CuO<sub>4</sub>Pd<sub>3</sub> (Pmna, No. 53), start: r²SCAN+U
functional: spin-polarised G₀W₀@r2SCAN+U (with r2SCAN+U's spin-orbit coupling added)
separation between the conduction band edge and the lowest unoccupied d state (G0W0+SOC, r2SCAN+U starting point): 0.00 eV